Calculated properties

## (0001) surface of β-Si3N4 bearing 6.0 NH2 and 6.0 NH per nm², with 4.0 NH2 per nm² replaced by F, one impact of a neutral 25 eV Ar atom, normal incidence, impact parameters 1.43 Å to F (0.2 Å deep) and 1.64 Å to H (0.8 Å deep), slab at 0 K, depth measured from the topmost host atom, positive inward
r²SCAN molecular dynamics results
remark: one trajectory, not a mean
E_kin of the slab at 41.9 fs: 11.78 eV
E_kin of the slab at 64.4 fs: 6.01 eV
E_kin of the slab at 120.1 fs: 8.14 eV
E_kin of the slab at 165.5 fs: 10.19 eV
E_kin of the slab at 202.3 fs: 6.31 eV
E_kin of the slab at 237 fs: 7.09 eV

## reconstructed F-terminated amorphous Al2O3, one impact of a neutral 35 eV Ar atom, incidence along the surface normal, impact parameter 1.32 Å with respect to F at height 0.7 Å and 1.45 Å with respect to Al at depth 0.5 Å, surface temperature 0 K, depth counted downward from the top host atom
r²SCAN molecular dynamics results
remark: one trajectory, not a mean; a learned potential made the glass
E_kin of the slab at 32 fs: 10.28 eV
E_kin of the slab at 34.8 fs: 13.33 eV
E_kin of the slab at 58.1 fs: 12.57 eV
E_kin of the slab at 90.7 fs: 10.25 eV
E_kin of the slab at 131.7 fs: 10.53 eV
E_kin of the slab at 165.2 fs: 12.57 eV

## monolayer WSe2, one impact of a neutral 50 eV Ar atom, perpendicular impact aimed 1.12 Å off the topmost Se and 1.16 Å off W 1.7 Å under the top, slab held at 0 K, depths counted downward from the highest host atom, negative above it
r²SCAN molecular dynamics results
remark: one trajectory, not a mean
E_kin of the slab at 0.8 fs: 0.00 eV
E_kin of the slab at 5 fs: 0.00 eV
E_kin of the slab at 9.2 fs: 0.00 eV
E_kin of the slab at 13.5 fs: 0.05 eV
E_kin of the slab at 18.1 fs: 0.95 eV
E_kin of the slab at 20.2 fs: 2.63 eV

## reconstructed F-terminated amorphous SiO2, one impact of a neutral 35 eV Ar atom, normal incidence, aimed 0.1 Å from the highest Si atom, on a line passing 0.89 Å from an F 0.8 Å above the top and 0.10 Å from an Si 0.4 Å below the top, slab at 0 K, depths below the host's highest atom, negative above it
r²SCAN molecular dynamics results
remark: one trajectory, not a mean; a learned potential made the glass
E_kin of the slab at 1 fs: 0.00 eV
E_kin of the slab at 6 fs: 0.00 eV
E_kin of the slab at 11 fs: 0.04 eV
E_kin of the slab at 16.4 fs: 1.91 eV
E_kin of the slab at 17.5 fs: 3.43 eV
E_kin of the slab at 23.9 fs: 14.26 eV

## bare p(2×2)-reconstructed Si0.5Ge0.5(100) surface with buckled dimers, one impact of a neutral 50 eV Ar atom, impact along the surface normal, aimed at 0.1 Å from the centre of the broadest gap between the top-lying atoms, b = 0.51 Å relative to Ge 2.9 Å below the top and b = 1.52 Å relative to Ge 4.3 Å below the top, slab at 0 K, depths from the host's highest atom, sign negative above it
r²SCAN molecular dynamics results
remark: one trajectory, not a mean
E_kin of the slab at 394.8 fs: 6.14 eV

## free sheet of graphene, one impact of a neutral 25 eV Ar atom, incident along the normal, aimed at a point 0.1 Å from the highest C atom, on a line that passes 0.10 Å from C at the top and 1.36 Å from C at the top, slab at 0 K, depths below the host's highest atom, negative above it
r²SCAN molecular dynamics results
remark: one trajectory, not a mean
E_kin of the slab at 71.9 fs: 12.81 eV
E_kin of the slab at 95.3 fs: 11.43 eV
E_kin of the slab at 136.8 fs: 12.31 eV

## clean m-HfO2(-111), one impact of a neutral 25 eV F atom, normal incidence, impact parameters 0.80 Å to O (1.2 Å deep) and 1.59 Å to Hf (1.2 Å deep), slab at 0 K, depth measured from the topmost host atom, positive inward
r²SCAN molecular dynamics results
remark: one trajectory, not a mean
E_kin of the slab at 0.6 fs: 0.00 eV
E_kin of the slab at 4.5 fs: 0.00 eV
E_kin of the slab at 8.4 fs: 0.02 eV
E_kin of the slab at 12.3 fs: 0.03 eV
E_kin of the slab at 16.3 fs: 0.35 eV
E_kin of the slab at 21.2 fs: 5.82 eV

## GaN (0001) bearing three Cl atoms for each four Ga atoms of the top layer, one impact of a neutral 25 eV Ar atom, incidence along the surface normal, impact parameter 1.42 Å with respect to Cl at height 1.8 Å and 0.16 Å with respect to Ga at depth 0.1 Å, surface temperature 0 K, depth counted downward from the top host atom
r²SCAN molecular dynamics results
remark: one trajectory, not a mean
E_kin of the slab at 227.9 fs: 9.39 eV
E_kin of the slab at 438.4 fs: 8.48 eV